{"formula": "CaGeN", "sg": "C2/m", "xc": "r²SCAN", "ΔH_f [eV/atom]": -0.54}
{"formula": "Pd", "xc": "r²SCAN", "ΔH_f [eV/atom]": 0.00}
{"formula": "Eu3PbO", "sg": "Pm-3m", "xc": "r²SCAN", "ΔH_f [eV/atom]": -1.69}
{"formula": "Ti4GaC2", "sg": "Cmcm", "xc": "r²SCAN", "ΔH_f [eV/atom]": -0.81}
{"formula": "TiTaSi", "sg": "Fddd", "xc": "r²SCAN", "ΔH_f [eV/atom]": -0.68}
{"formula": "GdRhZn4", "sg": "P-6m2", "xc": "r2SCAN+rVV10", "ΔH_f [eV/atom]": -0.46}
{"formula": "Ca3Hf2O7", "sg": "Ccce", "xc": "r²SCAN", "ΔH_f [eV/atom]": -3.50}
{"formula": "SrCu2In2", "sg": "C2/m", "xc": "r²SCAN", "ΔH_f [eV/atom]": -0.29}
{"formula": "FeCo3Ga4", "sg": "Im-3m", "xc": "OFR2", "ΔH_f [eV/atom]": -0.21}
{"formula": "MgAl2Ge2", "sg": "P-3m1", "xc": "r²SCAN", "ΔH_f [eV/atom]": -0.13}
{"formula": "MnTh2N3", "sg": "Immm", "xc": "r²SCAN", "ΔH_f [eV/atom]": -1.56}
{"formula": "TeBrCl", "sg": "P2_1/c", "xc": "r2SCAN+rVV10", "ΔH_f [eV/atom]": -0.37}
{"formula": "Mn23FeO32", "sg": "P-1", "xc": "r2SCAN+U", "ΔH_f [eV/atom]": -2.04}
{"formula": "Mn12Ge5", "sg": "R32", "xc": "r²SCAN", "ΔH_f [eV/atom]": -0.14}
{"formula": "Sb2Te2S", "sg": "R-3m", "xc": "r2SCAN+rVV10", "ΔH_f [eV/atom]": -0.19}
{"formula": "Ca2BiF", "sg": "P2_1/c", "xc": "r2SCAN+rVV10", "ΔH_f [eV/atom]": -2.28}